Computed values

Q: What does r²SCAN give for monoclinic Nb3SbO10 (space group Cm) (remark: doubtful: it includes the strain energy of another functional's geometry)?
A: The mixing enthalpy with respect to Cmcm Sb2O5 and Cmcm Nb2O5 is 14.93 meV atom⁻¹.